Simulation summary

compound, symmetry, theory, result
monoclinic LiCeIn₂Cl₆, #12, r²SCAN+U, Li-site Vzz -0.03 ×10²¹ V/m²; η of the EFG at Li 0.50; abs(CQ) for Li 0.029 MHz; Li NQR frequency ν_NQR (highest line) 0.015 MHz; In-site Vzz -1.46 ×10²¹ V/m²; η of the EFG at In 0.72
V2CoB2, P4/mbm, r2SCAN, V-site Vzz 1.67 ×10²¹ V/m²; η of the EFG at V 0.95; abs(CQ) for V 2.10 MHz; V NQR frequency ν_NQR (highest line) 0.407 MHz; Co-site Vzz 1.96 ×10²¹ V/m²; η of the EFG at Co 0.00
tetragonal YNiSi₃, #107, r2SCAN, Y-site Vzz 0.76 ×10²¹ V/m²; η of the EFG at Y 0.00; Ni-site Vzz -0.77 ×10²¹ V/m²; η of the EFG at Ni 0.00; abs(CQ) for Ni 3.02 MHz; Ni NQR frequency ν_NQR (highest line) 1.51 MHz
orthorhombic HfCu₂Zn₂, #59, r2SCAN, Hf-site Vzz -22.6 ×10²¹ V/m²; η of the EFG at Hf 0.18; abs(CQ) for Hf 1838 MHz; Hf NQR frequency ν_NQR (highest line) 393 MHz
Ca3Au2Bi, P-3m1, r2SCAN, Bi-site Vzz 14.3 ×10²¹ V/m²; η of the EFG at Bi 0.00; abs(CQ) for Bi 146 MHz; Bi NQR frequency ν_NQR (highest line) 24.3 MHz
triple perovskite Ba₃CoTa₂O₉, -, r²SCAN+U, Co-site Vzz 9.99 ×10²¹ V/m²; η of the EFG at Co 0.00; abs(CQ) for Co 101 MHz; Co NQR frequency ν_NQR (highest line) 21.7 MHz; Ta-site Vzz 2.78 ×10²¹ V/m²; η of the EFG at Ta 0.01
tetragonal La₂Pt₄AgGe₃, #115, r2SCAN, La-site Vzz -3.64 ×10²¹ V/m²; η of the EFG at La 0.88; abs(CQ) for La 18.1 MHz; La NQR frequency ν_NQR (highest line) 3.56 MHz; Ag-site Vzz 5.97 ×10²¹ V/m²; η of the EFG at Ag 0.00
ZnSn2O2(PO4)2, Fdd2, r2SCAN, P-site Vzz 2.45 ×10²¹ V/m²; η of the EFG at P 0.63